Calculated properties

At the r²SCAN on a learned potential's geometries level, an extra Br atom in amorphous Ti42Si8N50 (mean over cells) (remark: a learned potential made the glass; too high, as those sites weren't relaxed in DFT) shows a median energy of its other sites above the most stable of 4.61 eV.

According to r²SCAN on a learned potential's geometries, one boron atom introduced into the amorphous TiN structure (average over simulation cells) (remark: a learned potential made the glass; too high, as those sites weren't relaxed in DFT) has a median energy of its other sites above the most stable of 2.42 eV.

At the r²SCAN on a learned potential's geometries level, one bromine atom introduced into the amorphous WSi2 structure (average over simulation cells) (remark: a learned potential made the glass; too high, as those sites weren't relaxed in DFT) shows a median energy of its other sites above the most stable of 3.07 eV.

According to r²SCAN on a learned potential's geometries, an extra B atom in amorphous WSi2 (mean over cells) (remark: a learned potential made the glass; too high, as those sites weren't relaxed in DFT) has a median energy of its other sites above the most stable of 1.71 eV.

At the r²SCAN on a learned potential's geometries level, an extra N atom in amorphous W4N (mean over cells) (remark: a learned potential made the glass; too high, as those sites weren't relaxed in DFT) shows a median energy of its other sites above the most stable of 1.96 eV.